DFT results

Crystal, System, Method, Remark, Result
reaction Ru(PF₃)₅(g) + e⁻ → Ru(PF₃)₄⁻(g) + PF₃(g), -, ωB97M-V//ωB97X-D3(BJ), not checked against measurements, minimum energy thermochemically required for the reaction at 0 K -1.06 eV
O₂ adsorbed on the bare (110) facet of Cu, "non-dissociative adsorption, θ = 0.93 nm⁻²", r2SCAN+rVV10, "this method missed its lab check; at best metastable, as a reacted form is lower in r2SCAN+rVV10", "adsorption energy, defined as E(adsorbate/surface) − E(surface) − E(free adsorbate) -1.92 eV"
zinc on the hafnium site near the interface of a-HfO₂ on a-In₃GaZn₂O₈, "a-HfO₂ side, 2.0 Å from interface 1, site with 8 O nearest neighbors", r²SCAN, one site in one model; shallow levels aren't counted; includes a wider rearrangement of the stack, equilibrium charge state for E_F = E_VBM of a-In₃GaZn₂O₈ 2 e; defect charge state with the Fermi level at the conduction band edge of amorphous In₃GaZn₂O₈ -2 e
"Ru/o-ZrO₂/Ru stack in short circuit ((111)-oriented Pca2_1 film, (0001)-oriented metal)", "6 cation planes thick, hcp Ru strained to fit the film, abrupt single-domain model, polarization counted from cubic fluorite, with 1/2 N added for each outermost cation at its top interface, polarized toward the top interface, at the interface that the polarization points toward", r2SCAN+rVV10, not checked against measurements, interfacial separation (outermost film cations to first electrode plane) 2.88 Å; buckling Δz of the first electrode plane 0.18 Å; total Bader charge in the interface-side half of the electrode slab 3.45 e/nm²; average Bader charge of the film's outermost N atoms -1.15 e; average Bader charge of the film's outermost O atoms -1.27 e; greatest out-of-plane protrusion of the film's N atoms past its interfacial cation layer 1.75 Å
clean anatase-TiO₂(101) slab, "surface O atom (bonded to 2 Ti, and to Cl of the adsorbate; 0.1 Å above the adsorbate-free surface's top heavy atom) beside reacted ClF3 (split into ClF2 (on O) and F (on Ti)), adsorption density 0.86 nm⁻²", HSE06 ΔSCF on r2SCAN+rVV10 geometries, "its lab check passed, but had no case like this; other products may be lower", binding energy E_b of the oxygen 1s level with respect to the vacuum level of the surface without adsorbates (calibrated to one measured line) 536.53 eV; O 1s core-level shift with respect to the substrate line 0.89 eV
pristine Co(0001), "surface Co atom (bonded to H and 9 Co, and to Si of the adsorbate; 0.1 Å above the adsorbate-free surface's top heavy atom; one of 3 alike) beside the adsorbed product of the step SiH3* → SiH2* + H* (earlier: SiH4 dissociates at its bond to H), adsorption density 1.19 nm⁻²", PBEsol ΔSCF on r2SCAN+rVV10 geometries, "its lab check passed, but had no case like this; the product may have lower forms; about the mean of a spin-split line", Co 2p3/2 core-level shift with respect to the substrate line -0.08 eV
InGaZnO₄, "O primary knock-on atom (PKA), layered, Ga/Zn-ordered structure, axes b < a < c, bonded to 2 Ga and 2 Zn, 182-atom cell at 0 K, kicked about 3° off [-100], 58° from pointing at a bonded neighbour, on a line that passes 0.5 Å from the Ga atom 3.9 Å ahead, one trajectory after a recoil of 24.8 eV", r2SCAN molecular dynamics, -, final PKA displacement 3.0 Å
"Si(100)-(2×1), with one H on each dimer atom", "reaction Si-H* + Ti(C5Me5)(OMe)3 → Si-Ti(C5Me5)(OMe)2* + MeOH (ligand exchange on a hydrogen-ended surface), 1.18 nm² cell", r2SCAN+rVV10, not checked against measurements, "reactant adsorption energy (negative if bound) -0.73 eV; net energy change from isolated reactants to isolated products 0.65 eV; energy of reaction ΔE_r at the most favourable site studied (reactants and products both separated) 0.40 eV; ΔE (separated reactants → adsorbed products, before desorption) 0.43 eV; desorption energy of the gas-phase product 0.23 eV"